When triclinic C20H12N2O2 (P-1) is calculated with r2SCAN+rVV10 shifted to the HSE06 gap, the 589 nm absorption coefficient due to k-conserving transitions is 4.8 per μm. When S on O's site in kermesite (Sb2OS2) (P-1) (site 2i at 0.07 0.91 0.07, in the growth that favours it most) is calculated with r2SCAN+rVV10 with HSE06 band edges, the E_form at the VBM (q = +3) is -1.37 eV and the E_form at the VBM (q = 0) is 0.97 eV.